Simulation summary

Formula; Space group; Case; Theory; Remark; Result
ZnIr₂Fe; P4/mmm; Ni substitutional on Ir, substitution level 1/16; PBEsol+DMFT; -; "long-time d-shell moment in the paramagnet (maximum over sites) 1.377 Bohr magnetons; highest instantaneous on-site magnetic moment of the d electrons 2.181 Bohr magnetons"
CoFe₆Si; P4/mmm; Al substitutional on Si, substitution level 1/4; PBEsol+DMFT; -; "long-time d-shell moment in the paramagnet (maximum over sites) 2.098 Bohr magnetons; highest instantaneous on-site magnetic moment of the d electrons 2.462 Bohr magnetons"
RuAl6Si2; P-62m; (10-10) surface, 11.7 Å film; PBEsol+DMFT; -; "long-time d-shell moment in the paramagnet (maximum over sites) 0.028 Bohr magnetons; highest instantaneous on-site magnetic moment of the d electrons 1.346 Bohr magnetons; quasiparticle mass enhancement 1.023"
GaNi₃Pt₄; C2/m; neutral Ga vacancy, simulation box of 32 atoms; PBEsol+DMFT; -; "long-time d-shell moment in the paramagnet (maximum over sites) 0.388 Bohr magnetons; highest instantaneous on-site magnetic moment of the d electrons 1.067 Bohr magnetons"
SmTiGe; I4/mmm; (100) surface, 6.0 Å film; PBEsol+DMFT; -; "long-time d-shell moment in the paramagnet (maximum over sites) 0.577 Bohr magnetons; highest instantaneous on-site magnetic moment of the d electrons 1.752 Bohr magnetons; quasiparticle mass enhancement 1.253"
Fe2Si; P-3m1; -; PBEsol+DMFT; -; "long-time d-shell moment in the paramagnet (maximum over sites) 2.319 Bohr magnetons; highest instantaneous on-site magnetic moment of the d electrons 2.586 Bohr magnetons"
C38-type AlMnGe; -; Sn substitutional on Ge, 12.5% Sn substitution; PBEsol+DMFT; -; "long-time d-shell moment in the paramagnet (maximum over sites) 1.953 Bohr magnetons; highest instantaneous on-site magnetic moment of the d electrons 2.574 Bohr magnetons"
V₂Zr₂HfN₅; R-3m; neutral Hf vacancy, simulation box of 40 atoms; PBEsol+DMFT; -; "long-time d-shell moment in the paramagnet (maximum over sites) 0.837 Bohr magnetons; highest instantaneous on-site magnetic moment of the d electrons 1.903 Bohr magnetons"
CrPt6Ni; P4/mmm; neutral Pt vacancy (next to 4 Ni and 8 Pt), 32-atom cell; PBEsol+DMFT; -; "long-time d-shell moment in the paramagnet (maximum over sites) 3.468 Bohr magnetons; highest instantaneous on-site magnetic moment of the d electrons 3.726 Bohr magnetons"
NiCrP; Pnma; -; PBEsol+DMFT; not the ground state; "long-time d-shell moment in the paramagnet (maximum over sites) 1.541 Bohr magnetons; highest instantaneous on-site magnetic moment of the d electrons 2.469 Bohr magnetons; quasiparticle mass enhancement 2.851"
NbHf₂Te₂; I4/mmm; two-dimensional crystal, layer number N = 1; PBEsol+DMFT; -; "long-time d-shell moment in the paramagnet (maximum over sites) 0.098 Bohr magnetons; highest instantaneous on-site magnetic moment of the d electrons 1.723 Bohr magnetons; quasiparticle mass enhancement 1.055"
PdTa; P4/nmm; (100)-oriented surface, 4.9 Å slab; PBEsol+DMFT; -; "long-time d-shell moment in the paramagnet (maximum over sites) 0.027 Bohr magnetons; highest instantaneous on-site magnetic moment of the d electrons 0.795 Bohr magnetons; quasiparticle mass enhancement 1.011"
RhNiSi2; P4mm; Cu substituting for Ni, 1 in 8; PBEsol+DMFT; -; "long-time d-shell moment in the paramagnet (maximum over sites) 0.031 Bohr magnetons; highest instantaneous on-site magnetic moment of the d electrons 1.135 Bohr magnetons"
CuC₄N₂H₄Cl₂; C2/m; two-dimensional crystal, layer number N = 1; PBEsol+DMFT; -; "long-time d-shell moment in the paramagnet (maximum over sites) 0.757 Bohr magnetons; highest instantaneous on-site magnetic moment of the d electrons 0.886 Bohr magnetons"
FeSi₂; Fm-3m; (110)-oriented surface, 3.8 Å slab; PBEsol+DMFT; -; "long-time d-shell moment in the paramagnet (maximum over sites) 0.301 Bohr magnetons; highest instantaneous on-site magnetic moment of the d electrons 1.708 Bohr magnetons; quasiparticle mass enhancement 1.423"
Al₂NiO₄; I4₁/amd; -; PBEsol+DMFT; -; "long-time d-shell moment in the paramagnet (maximum over sites) 1.935 Bohr magnetons; highest instantaneous on-site magnetic moment of the d electrons 1.954 Bohr magnetons"